Calculated properties

Compound	Space group	System	Theory	Remark	Result
Ta3Ni	Pm-3n	on the lattice of Ta3Pd	r²SCAN	-	calculated band-gap energy 0.00 eV
Zr₃V₃C₂N₄	No. 156	-	r2SCAN+SOC	-	electronic DOS in a window of about ±0.4 eV centered on the Fermi energy 0.514 states/eV per atom
CoSc3N	Pm-3m	-	r²SCAN	-	heat of formation -0.87 eV per atom
Hf4SiC2P	P-6m2	-	HISS+SOC	-	calculated band-gap energy 0.00 eV
Pb2FeWO6	Fm-3m	-	v2-sregTM	-	electronic DOS in a window of about ±0.2 eV centered on the Fermi energy 0.237 states/eV per atom; electron spin polarization in an energy window around E_F -100 %; max. atomic spin moment m_s 3.751 μB
YAt₃	No. 63	-	PET-MAD-S 1.6+D3(BJ) (machine-learned potential)	without LO-TO splitting	highest Γ-point phonon frequency 154 cm^-1
Zn₂SeTe	No. 156	at a pressure of 1 GPa	HSE	without LO-TO splitting	highest Γ-point phonon frequency 236 cm^-1
NaLaLiInCl₆	No. 146	-	r2SCAN+rVV10	-	V/N 27.4 A^3/atom
Pb₃Sn₂Se₅	No. 71	-	PET-MAD-S 1.6 (machine-learned potential)	-	V/N 28.8 A^3/atom
GePb₂Si₂C₄Sn	No. 1	-	AM05+SOC	doubtful: it includes the strain energy of another functional's geometry	mixing energy relative to GeSi₄C₄Sn and GePb₄C₄Sn in the I4̄ structure 25.61 meV per atom
Ga2AlPSb2	P3m1	+0.75% uniaxial strain along [1-100]	r2SCAN+SOC	-	electronic DOS in a window of about ±0.2 eV centered on the Fermi energy 0.025 states/eV per atom
Pb4SSe2Te	P4/mmm	-	PET-OMat-S (machine-learned potential)	-	lowest optical-branch frequency at the BZ center (negative for an imaginary mode) -61.23 cm^-1